SevenNet-0 (machine-learned potential) gives the (100) surface of AgZn2GaO4 in I-42m (12.0 Å film) a surface energy γ of 1.02 J m-2.